{"compound": "bare α-quartz SiO2(0001) surface closed by Si–O–Si bridges", "system": "surface O atom (bonded to 2 Si, and to Al of the adsorbate; 0.2 Å above the adsorbate-free surface's top heavy atom) beside intact adsorbed AlCl3, surface coverage 0.70 nm⁻²", "method": "r2SCAN ΔSCF on r2SCAN+rVV10 geometries", "remark": "its lab check passed, but had no case like this", "O 1s BE (vs. E_vac of the adsorbate-free surface, one-point calibration to experiment) [eV]": 539.56, "O 1s core-level shift with respect to the substrate line [eV]": 1.25, "initial-state component of the O 1s binding energy shift with respect to the substrate line [eV]": 1.42, "final-state term of ΔEB(O 1s) relative to the substrate peak [eV]": -0.17}
{"compound": "bare monoclinic-phase HfO2 (-111) substrate", "system": "O atom (bonded to C, and to Hf of the surface; O-C 1.17 Å, O-surface Hf 2.41 Å; one of 2 alike) of intact adsorbed W(CO)6, surface coverage 0.76 nm⁻²", "method": "r2SCAN ΔSCF on r2SCAN+rVV10 geometries", "remark": "its lab check passed, but had no case like this", "O 1s BE (vs. E_vac of the adsorbate-free surface, one-point calibration to experiment) [eV]": 538.29, "O 1s core-level shift with respect to the substrate line [eV]": 2.81, "initial-state component of the O 1s binding energy shift with respect to the substrate line [eV]": 2.32, "final-state term of ΔEB(O 1s) relative to the substrate peak [eV]": 0.49}
{"compound": "hydroxylated α-Al2O3(0001) surface with 15.3 bridging OH groups per nm²", "system": "O atom (in CH3AlClO3; bonded to 2 O; accepting an H bond from O) of the adsorbed product of the step O-AlMeCl* + O3 → O-AlCl(OOOMe)* (earlier: AlMe2Cl monomer binds at O-H and loses Me as CH4), surface coverage 0.73 nm⁻²", "method": "PBEsol ΔSCF on r2SCAN+rVV10 geometries", "remark": "its lab check passed, but had no case like this; the product may have lower forms; less sure, as electrons probably drifted into a level that the hole pulls down", "O 1s BE (vs. E_vac of the adsorbate-free surface, one-point calibration to experiment) [eV]": 538.76, "O 1s core-level shift with respect to the substrate line [eV]": 4.42}